DFT results

Task: estimate the r²SCAN result for diffusion of the pair of substitutional B and a vacancy on Si sites along the (211) twin boundary in C11b MoSi2 (remark: not checked against measurements).
Answer: segregation energy relative to the same defect in bulk MoSi₂ (negative = favourable) -2.02 eV